Calculated properties

PBEsol ΔSCF on r²SCAN+rVV10 geometries predicts that a C atom (in a molecule with no bond to the surface; bonded to 3 H and N; one of 4 alike) of intact adsorbed W(NtBu)2(NMe2)2 on (101) surface of α-cristobalite SiO2 with a single-silanol density of 4.9 nm⁻² (at a coverage of 0.61/nm²) (remark: its lab check passed, but had no case like this) has a core-level C 1s binding energy (from the vacuum level of the adsorbate-free surface, calibrated to one measured line) of 290.77 eV. GGA-PBEsol predicts that the [0-11]-oriented step edge, as found on vicinal surfaces inclined toward (100), on the (211) face of W (Im-3m, No. 229) (1 ML high, unreconstructed) (remark: the same calculation in r2SCAN+rVV10 missed its lab check; not converged with the slab's thickness or the k-mesh; depends on the convention for the terraces' area, here their perpendicular projection) has a ratio of step energies (this one's per length to that of the step along [-111]) of 2.20. r²SCAN predicts that intermetallic NiAl3 (Pnma, No. 62) (Fe3C-type structure (c < a < b), uniaxial tension along [010]) has a true tensile stress (at 1% tensile strain) of 1.64 GPa, a true tensile stress (at 2.5% tensile strain) of 4.15 GPa, a true tensile stress (at 5% tensile strain) of 8.02 GPa, a true tensile stress (at 7.5% tensile strain) of 9.87 GPa and a true tensile stress (at 10% tensile strain) of 11.8 GPa. RPBE//rev-vdW-DF2 gives the reaction Ta(CH3NCH2)(N(CH3)2)4* → Ta(N(CH3)2)4* + CH3NCH2* on N-terminated ε-TaN(10-11) (remark: this method puts whole depositions too far uphill) a reaction energy (each species adsorbed separately) of -2.38 eV. r²SCAN on r²SCAN+rVV10 geometries predicts that intact adsorbed WF6 on bare monoclinic-phase HfO2 (001) substrate (at a coverage of 0.95/nm²) (remark: the surface is metastable, as it has a lower form; at best metastable, as a reacted form is lower; a bond of the surface opens) has a shift of the vacuum level by the adsorbate (relative to the adsorbate-free surface) of 0.24 eV. RPBE//rev-vdW-DF2 predicts that the reaction 1.085 W(s) + O3(g) → 0.06383 W17O47(s) (remark: not checked against measurements) has an electronic reaction energy of -9.61 eV, a reaction free energy with each gas at 1 bar (200 °C) of -8.60 eV, a reaction free energy with each gas at 1 bar (300 °C) of -8.40 eV and a reaction free energy with each gas at 1 bar (400 °C) of -8.21 eV. r²SCAN+rVV10 predicts that fluorinated anatase TiO2(001), with 4.7 terminal F per nm², after adsorbing 3.1 HF per nm² (1.28 nm² cell) (remark: a rebuilt layer, which a real surface needn't reach) has a mean Bader charge (added F bonded to 2 Ti) of -0.72 e and a mean F-Ti bond length (added F bonded to 2 Ti) of 1.963 Å. r²SCAN predicts that an O atom (bonded to 1 Ga and 3 Zn at 1.89 to 2.00 Å) in amorphous In-Ga-Zn oxide (In:Ga:Zn = 1:3:2) (defect-free, quenched sample 8) (remark: such values missed their lab check; a learned potential made the glass) has a quadrupole coupling C_Q of ¹⁷O of 1.61 MHz and a field-gradient asymmetry η of 0.85. r²SCAN predicts that an O atom (bonded to 1 In and 3 Zn; 3.97 Å from the defect) at interstitial H (charge -1; as a hydroxyl; nearest metals Zn at 2.5 Å, In at 2.5 Å, Zn at 2.6 Å, In at 2.7 Å and Zn at 2.7 Å) in In-Zn-O in the amorphous phase (In:Zn at. ratio 1:3) (remark: such values missed their lab check; a learned potential made the glass; it may ionize in a larger cell; metals trap two of the electrons, and in HSE06 such forms are almost never as stable as charge +1) has a quadrupole coupling C_Q of ¹⁷O of -2.58 MHz and a field-gradient asymmetry η of 0.88. r²SCAN gives an O atom (bonded to 1 In, 1 Ga and 1 Zn at 1.80 to 2.20 Å) in amorphous InGaZnO_x (In/Ga/Zn molar ratio 1/4/1) (pristine, quenched model 6) (remark: such values missed their lab check; a learned potential made the glass) a quadrupole coupling C_Q of ¹⁷O of -3.93 MHz and a field-gradient asymmetry η of 0.83. PBEsol + non-self-consistent spin-orbit coupling on rescaled r²SCAN geometries predicts that a freestanding 1.19 nm (111) film of Au (Fm-3m, No. 225) (slab of 5 atomic layers, ordered O adlayer (6.8 atoms/nm²) on the top surface) (remark: partly reconstructed from the ideal cut) has a density of states at the Fermi level (per atom of the conductor) of 0.317 states/(eV atom). r²SCAN predicts that an O atom (bonded to 1 Ga and 3 Zn; 3.39 Å from the defect) at an O vacancy (charge +2; the missing O was bonded to 2 In and 1 Zn; nearest metals In at 2.3 Å, In at 2.5 Å, Zn at 2.8 Å, Ga at 2.9 Å and Ga at 3.0 Å) in amorphous InGaZnO_x (In/Ga/Zn molar ratio 2/1/3) (remark: such values missed their lab check; a learned potential made the glass) has a quadrupole coupling C_Q of ¹⁷O of -3.05 MHz and a field-gradient asymmetry η of 0.88.